Calculated properties

Q: What does r²SCAN give for Cu1 Ga1 Ge2 Y2 (Pmm2)?
A: The volume-normalized absorption cross section of a small nanosphere in water (400–700 nm) is 15 μm²/μm³ and the volume-normalized absorption cross section of a small nanosphere in water (700–1350 nm) is 4.9 μm²/μm³.

Task: estimate the r²SCAN result for K1 Li1 Sn1 (I4/mmm).
Answer: volume-normalized absorption cross section of a small nanosphere in water (400–700 nm) 9.0 μm²/μm³ and volume-normalized absorption cross section of a small nanosphere in water (700–1350 nm) 20 μm²/μm³

Q: What does r²SCAN give for Mg1 Y3 Zn4 (R-3m)?
A: The volume-normalized absorption cross section of a small nanosphere in water (400–700 nm) is 16 μm²/μm³ and the volume-normalized absorption cross section of a small nanosphere in water (700–1350 nm) is 7.3 μm²/μm³.

Task: estimate the r²SCAN result for Al1 Ni2 Pt1 (I-4m2).
Answer: volume-normalized absorption cross section of a small nanosphere in water (400–700 nm) 16 μm²/μm³ and volume-normalized absorption cross section of a small nanosphere in water (700–1350 nm) 4.3 μm²/μm³

Q: What does r²SCAN give for Ba1 Ir2 Zn1 (R3m)?
A: The volume-normalized absorption cross section of a small nanosphere in water (400–700 nm) is 16 μm²/μm³ and the volume-normalized absorption cross section of a small nanosphere in water (700–1350 nm) is 5.8 μm²/μm³.

Q: What does r²SCAN give for Ga1 Mg2 Ti1 (P4/mmm)?
A: The volume-normalized absorption cross section of a small nanosphere in water (400–700 nm) is 15 μm²/μm³ and the volume-normalized absorption cross section of a small nanosphere in water (700–1350 nm) is 3.5 μm²/μm³.

Q: What does r²SCAN give for Ge1 S2 Sc4 (Cmcm)?
A: The volume-normalized absorption cross section of a small nanosphere in water (400–700 nm) is 19 μm²/μm³ and the volume-normalized absorption cross section of a small nanosphere in water (700–1350 nm) is 9.1 μm²/μm³.

Q: What does r²SCAN give for Ag3 Ca2 In1 Sn4 (P-4m2)?
A: The volume-normalized absorption cross section of a small nanosphere in water (400–700 nm) is 13 μm²/μm³ and the volume-normalized absorption cross section of a small nanosphere in water (700–1350 nm) is 6.2 μm²/μm³.

Task: estimate the r²SCAN result for As1 C1 N1 Ti3 (P-3m1).
Answer: volume-normalized absorption cross section of a small nanosphere in water (400–700 nm) 17 μm²/μm³ and volume-normalized absorption cross section of a small nanosphere in water (700–1350 nm) 4.8 μm²/μm³

Q: What does r²SCAN give for Zn (zinc metal) (R-3m)?
A: The volume-normalized absorption cross section of a small nanosphere in water (400–700 nm) is 4.7 μm²/μm³ and the volume-normalized absorption cross section of a small nanosphere in water (700–1350 nm) is 3.9 μm²/μm³.

Task: estimate the r²SCAN result for C2 S2 Sc3 Zr1 (P3m1).
Answer: volume-normalized absorption cross section of a small nanosphere in water (400–700 nm) 12 μm²/μm³ and volume-normalized absorption cross section of a small nanosphere in water (700–1350 nm) 6.6 μm²/μm³

Task: estimate the r²SCAN result for Mg1 Pt2 Sn1 Sr1 (I-4m2).
Answer: volume-normalized absorption cross section of a small nanosphere in water (400–700 nm) 25 μm²/μm³ and volume-normalized absorption cross section of a small nanosphere in water (700–1350 nm) 6.9 μm²/μm³

Q: What does r²SCAN give for Cu2 Li1 P2 (I4/mmm)?
A: The volume-normalized absorption cross section of a small nanosphere in water (400–700 nm) is 9.1 μm²/μm³ and the volume-normalized absorption cross section of a small nanosphere in water (700–1350 nm) is 18 μm²/μm³.

Task: estimate the r²SCAN result for Ge1 Pd1 Zr1 (Pnma).
Answer: volume-normalized absorption cross section of a small nanosphere in water (400–700 nm) 13 μm²/μm³ and volume-normalized absorption cross section of a small nanosphere in water (700–1350 nm) 3.5 μm²/μm³

Task: estimate the r²SCAN result for C1 Ga1 Hf3 N1 (P-3m1).
Answer: volume-normalized absorption cross section of a small nanosphere in water (400–700 nm) 16 μm²/μm³ and volume-normalized absorption cross section of a small nanosphere in water (700–1350 nm) 5.4 μm²/μm³

Q: What does r²SCAN give for Ag1 C1 Cr1 Y2 (P4/mmm)?
A: The volume-normalized absorption cross section of a small nanosphere in water (400–700 nm) is 19 μm²/μm³ and the volume-normalized absorption cross section of a small nanosphere in water (700–1350 nm) is 7.7 μm²/μm³.

Q: What does r²SCAN give for AuZn8Ga2 (C2/m)?
A: The volume-normalized absorption cross section of a small nanosphere in water (400–700 nm) is 6.8 μm²/μm³ and the volume-normalized absorption cross section of a small nanosphere in water (700–1350 nm) is 2.0 μm²/μm³.

Task: estimate the r²SCAN+rVV10 result for Au1 Bi1 Ca1 (R3m).
Answer: volume-normalized absorption cross section of a small nanosphere in water (400–700 nm) 13 μm²/μm³ and volume-normalized absorption cross section of a small nanosphere in water (700–1350 nm) 4.5 μm²/μm³

Q: What does r²SCAN give for As1 Ge1 Sc2 (Cmcm)?
A: The volume-normalized absorption cross section of a small nanosphere in water (400–700 nm) is 12 μm²/μm³ and the volume-normalized absorption cross section of a small nanosphere in water (700–1350 nm) is 5.7 μm²/μm³.

Q: What does r²SCAN give for Al1 Ca2 Ga6 (P-3m1)?
A: The volume-normalized absorption cross section of a small nanosphere in water (400–700 nm) is 10 μm²/μm³ and the volume-normalized absorption cross section of a small nanosphere in water (700–1350 nm) is 3.1 μm²/μm³.

Task: estimate the r²SCAN result for Cu4 Sc1 Si4 Y2 (Immm).
Answer: volume-normalized absorption cross section of a small nanosphere in water (400–700 nm) 13 μm²/μm³ and volume-normalized absorption cross section of a small nanosphere in water (700–1350 nm) 4.8 μm²/μm³

Task: estimate the r²SCAN+rVV10 result for Ca4Bi2Sb (I-42d).
Answer: volume-normalized absorption cross section of a small nanosphere in water (400–700 nm) 8.2 μm²/μm³ and volume-normalized absorption cross section of a small nanosphere in water (700–1350 nm) 10 μm²/μm³

Task: estimate the r²SCAN result for AlB2-type hafnium diboride (P6/mmm).
Answer: volume-normalized absorption cross section of a small nanosphere in water (400–700 nm) 13 μm²/μm³ and volume-normalized absorption cross section of a small nanosphere in water (700–1350 nm) 4.8 μm²/μm³

Task: estimate the r²SCAN result for Co3 Ga16 La4 (P4/mmm).
Answer: volume-normalized absorption cross section of a small nanosphere in water (400–700 nm) 10 μm²/μm³ and volume-normalized absorption cross section of a small nanosphere in water (700–1350 nm) 3.0 μm²/μm³

Task: estimate the r²SCAN+rVV10 result for Hf1 Sb5 Y3 (P6_3/mcm).
Answer: volume-normalized absorption cross section of a small nanosphere in water (400–700 nm) 12 μm²/μm³ and volume-normalized absorption cross section of a small nanosphere in water (700–1350 nm) 3.9 μm²/μm³

Task: estimate the r²SCAN result for Ni1 Si2 Tb1 (Cmcm).
Answer: volume-normalized absorption cross section of a small nanosphere in water (400–700 nm) 15 μm²/μm³ and volume-normalized absorption cross section of a small nanosphere in water (700–1350 nm) 7.5 μm²/μm³

Q: What does r²SCAN+rVV10 give for In1 Se1 Te2 (P2_1/m)?
A: The volume-normalized absorption cross section of a small nanosphere in water (400–700 nm) is 29 μm²/μm³ and the volume-normalized absorption cross section of a small nanosphere in water (700–1350 nm) is 2.6 μm²/μm³.

Task: estimate the r²SCAN result for Ge4 Nb1 V1 (C2/m).
Answer: volume-normalized absorption cross section of a small nanosphere in water (400–700 nm) 8.9 μm²/μm³ and volume-normalized absorption cross section of a small nanosphere in water (700–1350 nm) 4.2 μm²/μm³

Task: estimate the r²SCAN result for Ba2Au3AlSn4 (P-4m2).
Answer: volume-normalized absorption cross section of a small nanosphere in water (400–700 nm) 15 μm²/μm³ and volume-normalized absorption cross section of a small nanosphere in water (700–1350 nm) 7.3 μm²/μm³

Task: estimate the r²SCAN result for Ir1 Pt3 (P4/nmm).
Answer: volume-normalized absorption cross section of a small nanosphere in water (400–700 nm) 9.4 μm²/μm³ and volume-normalized absorption cross section of a small nanosphere in water (700–1350 nm) 1.6 μm²/μm³

Task: estimate the r²SCAN result for Pt2 Si1 Y1 (Pnma).
Answer: volume-normalized absorption cross section of a small nanosphere in water (400–700 nm) 14 μm²/μm³ and volume-normalized absorption cross section of a small nanosphere in water (700–1350 nm) 5.1 μm²/μm³

Q: What does r²SCAN give for LaIrAl11 (C2/m)?
A: The volume-normalized absorption cross section of a small nanosphere in water (400–700 nm) is 9.8 μm²/μm³ and the volume-normalized absorption cross section of a small nanosphere in water (700–1350 nm) is 2.3 μm²/μm³.